Calculated properties

Mg3ZnO4 (C2/m), +1.5% biaxial strain in the (100) plane | r2SCAN meta-GGA | distance from oxygen to the furthest atom in its first coordination sphere 2.152 Å | strain perpendicular to the (100) plane -0.676 %
AgTeO (P1, triclinic) | DFT (PBEsol) | distance from oxygen to the furthest atom in its first coordination sphere 1.911 Å